Calculated properties

LaCoIrGe2 in I-4m2 was studied in PBEsol, where its enthalpy of formation equals -0.70 eV/atom.
Within PET-MAD-S 1.6 (machine-learned potential), InGa4AsSb4 in Cm is found to have an enthalpy of formation of -0.25 eV/atom.
Within PBEsol, V4Pd4Ag3Au in C2 (remark: doubtful) is found to have an enthalpy of formation of -0.04 eV/atom.
Sc4C2Bi in R-3m was studied in PET-MAD-S 1.6 (machine-learned potential), where its enthalpy of formation equals -0.69 eV/atom.
Sc3TiIr4 in P4/mmm was studied in HSE06 (remark: doubtful: it includes the strain energy of another functional's geometry), where its enthalpy of formation equals -1.16 eV/atom.
CsKSr2STe2 in Cm was studied in PET-MAD-S 1.6 (machine-learned potential), where its enthalpy of formation equals -1.66 eV/atom.
Within r2SCAN, MgRh2In in Fm-3m is found to have an enthalpy of formation of -0.60 eV/atom.
Within PBEsol+D3, Ca4H7F in P-43m is found to have an enthalpy of formation of -1.14 eV/atom.
Within MACE-MPA-0 (machine-learned potential), Ti6Si2C in P-62m is found to have an enthalpy of formation of -0.63 eV/atom.
Within PBEsol, Au2ZnAgPd4In4 in Cm is found to have an enthalpy of formation of -0.33 eV/atom.
A 2D form of HfZrTaSe6 in R3 (1-layer) was studied in LDA (remark: doubtful: it includes the strain energy of another functional's geometry), where its enthalpy of formation equals -1.07 eV/atom.
Within r2SCAN+rVV10, Ti5Ni3 in Im-3m is found to have an enthalpy of formation of -0.19 eV/atom.
CaGe3 in I4/mmm was studied in HSE06 (remark: doubtful: it includes the strain energy of another functional's geometry), where its enthalpy of formation equals -0.21 eV/atom.
Within r2SCAN, LaScP2 in R-3m (remark: doubtful: it includes the strain energy of another functional's geometry) is found to have an enthalpy of formation of -1.69 eV/atom.
Rh6CuAg7 in Amm2 was studied in MACE-MPA-0 (machine-learned potential), where its enthalpy of formation equals 0.16 eV/atom.
Within PBEsol, ZnCd3Se4 in Amm2 is found to have an enthalpy of formation of -0.54 eV/atom.